Simulation summary

Task: estimate the DFT (r2SCAN) result for a neutral S vacancy (site 2 of 3) in S3SnTeZr [P3m1, #156] (simulation box of 24 atoms).
Answer: density of electronic states g(E) within roughly 0.4 eV on either side of the Fermi level 0.165 states/eV per atom

Task: estimate the DFT (PBEsol) result for a neutral Ti vacancy (site 1 of 3) in Ti3TaAl8 [Amm2] (36-atom cell).
Answer: density of electronic states g(E) within roughly 0.4 eV on either side of the Fermi level 0.448 states/eV per atom

Task: estimate the r2SCAN+SOC result for C2N3Ta4W [P3m1, #156].
Answer: density of electronic states g(E) within roughly 0.4 eV on either side of the Fermi level 0.273 states/eV per atom

Q: What does DFT (PBEsol) give for a S substitutional on O (3-fold site) in BiO12Y6 [R-3, #148] (doped with 4.17% sulfur)?
A: The density of electronic states g(E) within roughly 0.4 eV on either side of the Fermi level is 0.009 states/eV per atom.

Task: estimate the DFT (r2SCAN) result for P substituting for S in BaCu3S3 [R-3] (1 in 12).
Answer: density of electronic states g(E) within roughly 0.4 eV on either side of the Fermi level 0.628 states/eV per atom

Task: estimate the HSEsol result for a Pt substitutional on Au (next to 3 Au) in Au3CuLa2 [Pmm2, #25] (site fraction 1/12).
Answer: density of electronic states g(E) within roughly 0.4 eV on either side of the Fermi level 0.557 states/eV per atom

Q: What does AM05 give for a neutral Te vacancy (site 2 of 2) in Y8SiBi3Te4 [R-3m] (32-atom cell)?
A: The density of electronic states g(E) within roughly 0.4 eV on either side of the Fermi level is 0.410 states/eV per atom.

Task: estimate the MS0 result for an Al substitutional on Ti in hexagonal titanium diboride (site fraction 1/8).
Answer: density of electronic states g(E) within roughly 0.4 eV on either side of the Fermi level 0.128 states/eV per atom

Q: What does MGGAC give for a La substitutional on Ba (next to 3 O) in Ba6IrO2 [C2/m, #12] (site fraction 1/18)?
A: The density of electronic states g(E) within roughly 0.4 eV on either side of the Fermi level is 0.687 states/eV per atom.

Task: estimate the DFT (r2SCAN) result for A15 Cr3Pt.
Answer: density of electronic states g(E) within roughly 0.4 eV on either side of the Fermi level 1.325 states/eV per atom

Q: What does SCAN give for Al3CuRu2 [P4/mmm, #123] (remark: doubtful: the average over energy may be far from the value at the Fermi level itself, and can even change the other way)?
A: The density of electronic states g(E) within roughly 0.4 eV on either side of the Fermi level is 0.354 states/eV per atom.

Q: What does WC give for Ga6Ti [P63/mmc, #194]?
A: The density of electronic states g(E) within roughly 0.4 eV on either side of the Fermi level is 0.378 states/eV per atom.

Q: What does BEEF-vdW give for Co2Cu2NiRu3 [C222, #21]?
A: The density of electronic states g(E) within roughly 0.4 eV on either side of the Fermi level is 1.324 states/eV per atom, the spin polarization around the Fermi energy is -20.43 % and the largest single-site spin moment (m_max) is 1.381 μ_B.

Q: What does rMS-RPBEl give for a neutral O interstitial in Sr2Ir2CuSi3 [Amm2] (32-atom cell)?
A: The density of electronic states g(E) within roughly 0.4 eV on either side of the Fermi level is 0.373 states/eV per atom.

Task: estimate the r2SCAN+SOC result for a neutral Al vacancy (next to 10 Al and 1 Ni) in Al12NiRu [Amm2, #38] (simulation box of 42 atoms).
Answer: density of electronic states g(E) within roughly 0.4 eV on either side of the Fermi level 0.343 states/eV per atom

Q: What does DFT (r2SCAN) give for B2Ir3Tb [P6/mmm, #191]?
A: The density of electronic states g(E) within roughly 0.4 eV on either side of the Fermi level is 0.383 states/eV per atom, the spin polarization around the Fermi energy is -21.46 % and the largest single-site spin moment (m_max) is 5.826 μ_B.